{"compound": "tetragonal BaVO2", "space_group": "#123", "method": "r2SCAN+U", "magnetic moment [μB/atom]": 0.00}